Calculated properties

Calculations on the transition state of the gas-phase reaction MoH2Cp2 + SiF(OSiH3)3 → MoHCp2F + SiH(OSiH3)3 (singlet path; second reactant: a molecular model of a fluoride; surface modeled: silica) with ωB97X-D3(BJ) yield a r(Si–H) for the bond being formed of 1.51 Å and a Mayer bond order (MBO) of the Si–H bond being formed of 0.77.
With optB86b-vdW, we obtain for a 6-layer stack of MoS2 in AbA BcB AbA BcB AbA BcB stacking (sites lettered from the bottom, anions in capitals) (remark: not checked against measurements) a fixed lattice constant (a = a_monolayer) of 3.161 Å, a per-interface interlayer cohesive energy of 25.23 meV/Å^2, a potential step ΔV (upper minus lower vacuum) of -59.1 mV and an out-of-plane polarization P_2D (positive upward) of -0.523 pC/m.
With LAK, we obtain for CsK2 (#194) (DFT-r2SCAN optimised crystal structure) an a-axis ρ₀λ figure of merit in the constant-mean-free-path approximation of 38.8 ×10⁻¹⁶ Ω m², a ρλ along the c axis at constant λ of 35.4 ×10⁻¹⁶ Ω m² and a ρλ product (constant mean free path, from the direction-averaged conductivity) of 37.6 ×10⁻¹⁶ Ω m².
With harmonic transition-state theory on r²SCAN+rVV10//rev-vdW-DF2, we obtain for the reaction Mo((CH3)3CN)2(N(CH3)2)2* → Mo(CH3C(CH2)(CH3)N)((CH3)3CN)(N(CH3)2)2* + H* on Mo(110) precovered with 2.3 (CH3)3CN per nm² (in-plane cell area 1.75 nm²) (remark: the same calculation in rev-vdW-DF2 missed its lab check on clean surfaces' barriers; may be too fast, as any rise to the separated fragments isn't counted) a 200 °C forward rate constant, log10(k/s⁻¹) of 8.0, a 300 °C forward rate constant, log10(k/s⁻¹) of 8.9, a 400 °C forward rate constant, log10(k/s⁻¹) of 9.6 and a log10 of the reactive uptake coefficient at 300 °C, excluding site blocking by the layer of 0.0.
With PBEsol ΔSCF on r²SCAN+rVV10 geometries, we obtain for an O atom (bonded to C, and to Si of the surface) of intact adsorbed EtCOOH on clean CoSi2(111) with the surface stacking sequence Si/Co/Si (coverage = 0.91/nm2) (remark: not checked against measurements; at best metastable, as a reacted form is lower) a core-level O 1s binding-energy shift (relative to O bonded to C in gaseous EtCOOH, after adding the adsorbate-free surface's work function) of 0.20 eV.
With DFT (r2SCAN), we obtain for a Ga atom (bonded to 5 O; 3.61 Å from the defect) at an O vacancy (charge +2; the missing O was bonded to 1 Ga and 2 Zn; nearest metals Zn at 2.2 Å, Zn at 2.4 Å, Ga at 2.5 Å, Ga at 2.7 Å and Ga at 2.7 Å) in a-InGaZnO4 obtained at a quenching rate of 270 K ps⁻¹ (remark: such values missed their lab check; a learned potential made the glass; includes a lasting rearrangement of the glass) a ⁷¹Ga quadrupolar coupling constant C_Q of 21.9 MHz and a η (EFG) of 0.43.
With HSE06 at r²SCAN's lattice, we obtain for C on Al's site next to a vacancy of Al in alpha-Al2O3 (R-3c) (charge -3, C3 symmetry, local vibrational mode: the highest of 2, 2-fold degenerate) (remark: its lab check passed, but had no case like this) a harmonic vibrational frequency of 1188 cm^-1.
With r²SCAN+rVV10, we obtain for one Sb atom on a substrate-free 1T-TiS2 single layer with an isolated S vacancy in the upper atomic plane of S (remark: not checked against measurements) an activation energy for passing through the sheet from above, starting from the landing site of 3.09 eV and a penetration barrier from below, relative to the landing site of 2.31 eV.
Calculations on Ge on N's site in wurtzite GaN (P63mc) (net spin 2 μB at charge +1 and 1 μB at charge 0) with r²SCAN + one-dimensional multiphonon theory with HSE06 coupling (remark: from an extrapolated curve; other routes probably dominate; depends on where the coupling is taken; such values missed their lab check badly, and real capture can be far faster) yield a direct multiphonon electron capture cross-section at 300 K, charge state +1 of 2.7e-21 cm².
Calculations on a Mo atom (in C8H25MoN4; bonded to 4 N, and to 2 O of the surface) of reacted Mo(NMe2)4 (turned into C8H25MoN4 (with H from the slab, on O)) on amorphous SiO2 with 4.1 OH per nm² (coverage 0.69 per nm²) with r²SCAN ΔSCF on r²SCAN+rVV10 geometries (remark: not checked against measurements; one small patch, and a learned potential made the glass; the surface is metastable, as it has a lower form; other products may be lower; less sure for a transition metal in a compound) yield a core-level Mo 3d5/2 binding-energy shift (relative to Mo bonded to 4 N in gaseous Mo(NMe2)4) of 0.34 eV, an initial-state part of the Mo 3d5/2 shift (relative to Mo bonded to 4 N in gaseous Mo(NMe2)4) of 0.99 eV and a final-state (screening) part of the Mo 3d5/2 shift (relative to Mo bonded to 4 N in gaseous Mo(NMe2)4) of -0.65 eV.
With RPBE, we obtain for Au4 cluster on Rh(111) (most stable cluster geometry obtained, surface reaction not included) (remark: the same calculation in r2SCAN+rVV10 missed its lab check; a larger cell may hold a lower, longer shape) an energy gain per atom on clustering of isolated adatoms (positive if clustering is favourable) of 0.07 eV, an adatom detachment energy (one atom, final state an isolated adatom) of 0.02 eV, an energy per atom relative to the bulk metal of -0.06 eV, a binding energy per atom relative to free atoms (positive = bound) of 2.52 eV and an E_2 + E_2 − EN (adsorbed clusters, N the total number of atoms) of 0.15 eV.
Calculations on an In atom (bonded to 7 O; to 6 O without the defect; 3.48 Å from the defect) at an O vacancy holding one H (charge -1; as H on metal; the missing O was bonded to 1 In and 2 Zn; nearest metals Zn at 1.9 Å, Zn at 2.2 Å, In at 2.4 Å, In at 2.8 Å and Zn at 3.1 Å) in amorphous indium gallium zinc oxide with an atomic ratio of In:Ga:Zn = 2:1:3 with HSE06 on r²SCAN geometries (remark: such values missed their lab check, which had only other elements; a learned potential made the glass; it may ionize in a larger cell; metals trap two of the electrons, and in HSE06 such forms are almost never as stable as charge +1) yield a ¹¹⁵In quadrupolar coupling constant C_Q of 209 MHz.
Calculations on a Zn atom (neighbours O at 1.97, 1.99, 2.00 and 2.02 Å; nearest metal Zn at 2.80 Å; 4.6 Å from the defect) at an O vacancy (charge +1; the missing O was bonded to 1 Ga and 2 Zn; nearest metals Ga at 1.7 Å, Zn at 1.9 Å, Zn at 2.8 Å, Ga at 3.3 Å and Zn at 3.4 Å) in amorphous indium gallium zinc oxide with an atomic ratio of In:Ga:Zn = 1:1:4 with LAK on r²SCAN geometries (remark: not checked against measurements; a learned potential made the glass; the isotropic part lacks core polarization; this form is never the stable one in HSE06) yield a ⁶⁷Zn isotropic hyperfine parameter A_iso of 4.8 MHz, a zinc-67 principal hyperfine parameter A of smallest magnitude of 4.3 MHz, a zinc-67 principal hyperfine parameter A of intermediate magnitude of 4.5 MHz and a largest-magnitude principal value of the ⁶⁷Zn hyperfine tensor of 5.5 MHz.
Calculations on chd adsorbed on Ru(0001) precovered with 1.9 (EtCp) per nm² (1.59 nm² cell, chd: 1,3-cyclohexadiene) with rev-vdW-DF2 (remark: this method missed its lab check on clean surfaces) yield a chemisorption or physisorption energy (negative if bound) of -2.12 eV.
With hybrid DFT (HSE06), we obtain for a C dangling bond (backed by three Si) with added NH2 near the interface of SiO2 on the polar faces of 4H-SiC (0.9 Å inside 4H-SiC from interface 2, SiO2/4H-SiC on the (000-1) C face) (remark: one site in one model) a net spin magnetic moment in charge state 0 of 0.00 μ_B.
With r²SCAN+rVV10, we obtain for Zr(NEtMe)4 adsorbed on TiN(111), with a full layer of O in the places of the next N, and H on one O in three (adsorbed without dissociation, 0.62/nm²) (remark: an idealized termination; at best metastable, as a reacted form is lower in r2SCAN+rVV10) a distortion energy of the surface on adsorption of 0.02 eV, an adsorbate preparation energy of 0.12 eV, an interaction energy between the deformed adsorbate and the deformed surface of -1.28 eV and a nonlocal dispersion contribution to the adsorption energy of -0.83 eV.
With PBEsol on r²SCAN geometries, we obtain for Cu-site Mo at the (111) ESF in copper (Cu) (#225) (remark: not checked against measurements) a ΔE_seg (site adjacent to the fault plane, nearest position, negative = segregation favored) of 0.010 eV and an E_seg at the most stable site near the fault, negative for binding of -0.003 eV.
Calculations on an O atom (bonded to 4 Zn; 3.78 Å from the defect) at an O vacancy holding one H (charge -1; as H on metal; the missing O was bonded to 2 Ga and 2 Zn; nearest metals Ga at 1.3 Å, Zn at 1.8 Å, Zn at 2.0 Å, Zn at 3.1 Å and Ga at 3.6 Å) in amorphous In-Ga-Zn oxide (In:Ga:Zn = 1:3:6) with LAK on r²SCAN geometries (remark: such values missed their lab check; a learned potential made the glass; metals trap two of the electrons, and in HSE06 such forms are almost never as stable as charge +1; includes a lasting rearrangement of the glass) yield a C_Q(¹⁷O) of 1.76 MHz.
Calculations on gaseous MoCp2(NH2)2 (name: diamidobis(cyclopentadienyl)molybdenum) with ωB97M-V without VV10//ωB97X-D3(BJ) (remark: not checked against measurements) yield an α_iso (static, electronic) of 23.8 Å3.
With PBE0-D3(BJ), we obtain for the gas-phase reaction Zn(OH) → Zn + OH (remark: not checked against measurements) a DH_298 (bond dissociation enthalpy) of 178.6 kJ/mol and a reaction entropy at 298 K and 1 bar of 93 J/(mol K).
Calculations on an O atom (neighbours Ga at 1.90 Å (which has 4 O), Ga at 1.93 Å (4 O), Ga at 1.98 Å (4 O); 3.88 Å from the defect) at an O vacancy (charge +2; the missing O was bonded to 3 Ga; nearest metals Ga at 2.0 Å, Ga at 2.1 Å, Ga at 2.5 Å, In at 3.0 Å and Ga at 3.3 Å) in amorphous In-Ga-O with In:Ga = 1:5 with LAK on r²SCAN geometries (remark: such values missed their lab check; a learned potential made the glass) yield a C_Q(¹⁷O) of 2.82 MHz and a η (EFG) of 0.68.
Calculations on the surface reaction Ir(CH2CHCHCH2)(ads) + O(ads) → Ir(ads) + CH2CHCHCH2O(ads) on Ir(211) with optB88-vdW//rev-vdW-DF2 (remark: this method puts whole depositions too far uphill) yield a ΔrE for separately adsorbed species of 0.74 eV.
With ωB97X-D3(BJ), we obtain for the product complex of the gas-phase reaction Hf(CH3O)(MeCp)2(CH3) + HOSiH2OSiH2OH → Hf(OSiH2OSiH2OH)(MeCp)2(CH3) + CH3OH (singlet; second reactant: a molecular model of a pair of neighbouring silanols; surface modeled: silica) a Hf–O distance (bond broken in the reaction) of 3.96 Å, a MBO of the Hf–O bond that breaks in the reaction of 0.04, a H–O distance (bond broken in the reaction) of 1.89 Å, a MBO of the H–O bond that breaks in the reaction of 0.07, a Hf–O distance (bond formed in the reaction) of 2.01 Å and a Mayer bond order (MBO) of the Hf–O bond created during the reaction of 0.77.
Calculations on B_i in ferroelectric lithium tantalate (Δμi = 0 for all elements, relative to the elemental phases) with r²SCAN with HSE06 band edges (remark: a lower state may be missing; not checked against measurements) yield a defect formation energy at mid-gap of -2.65 eV and a stable charge state q at midgap EF of 3 e.